Calculated properties

Mg2TiGeO6 [Amm2] (2 + 2 superlattice) was studied in r2SCAN, where its average volume per atom equals 9 Å³ per atom.
TiIrRhZn [#216] was studied in r2SCAN, where its average volume per atom equals 14 Å³ per atom.
Within MACE-MPA-0 (machine-learned potential), U2BiSbTe2 [#115] (1 + 1 superlattice) is found to have an E_f of -0.5 eV per atom.
Within PET-OMAD-S (machine-learned potential), ordered TaZrInAl0.5Ga0.5 [#99] (2 + 2 superlattice) is found to have an average volume per atom of 19 Å³ per atom.
antiperovskite Sr3SnO [#221] was studied in HISS, where its average volume per atom equals 27 Å³ per atom.
Within LDA, VPd2 [#71] is found to have a DOS within ~0.4 eV of EF of 0.836 states/eV per atom.
Within LDA, HfVTe4 [#164] (1 + 1 superlattice) is found to have an average volume per atom of 25 Å³ per atom.
Within HSEsol, Mg2Cd2CoCu3 [#99] (1 + 1 superlattice) is found to have a theoretical energy band gap of 0.0 eV.
Within PET-OMAD-S (machine-learned potential), Ti6HfAl [P-6m2] (1 + 1 superlattice) is found to have an average volume per atom of 17 Å³ per atom.
Within PBEsol+D3(BJ), La2AgAuO4 [#3] (2 + 2 superlattice) (remark: doubtful: it includes the strain energy of another functional's geometry) is found to have an E_f of -2.2 eV per atom.
Within rMS-RPBEl, Sr4Hg3Ga [#25] (remark: doubtful: it includes the strain energy of another functional's geometry) is found to have an E_f of -0.5 eV per atom.
Within r2SCAN, FrCdAs [#187] is found to have a DOS within ~0.4 eV of EF of 0.082 states/eV per atom, a Hill-averaged shear modulus GH of 16.15 GPa, a Young's modulus (Voigt–Reuss–Hill average) of 40.48 GPa, a c11 of 68.79 GPa, a c12 of 27.47 GPa and a c13 of 7.84 GPa.